Compound; Case; Functional; Remark; sum of the two in-plane components of the infrared intensity per cell [km/mol]
amorphous SiO2 with 4.1 OH/nm²; "band of the bend of OH bonded to Si (mixed with the motion of the slab's own bonds; the lower in wavenumber of 2 such; one mode per cell) at the reacting site before the step O-H* + SiPh(OMe)3 → O-SiPh(OMe)2* + MeOH, 1.5 nm² cell"; PBEsol; "not checked against measurements; one small patch, and a learned potential made the glass; less sure, as it couples to atoms that were held; rough, from few k-points"; 380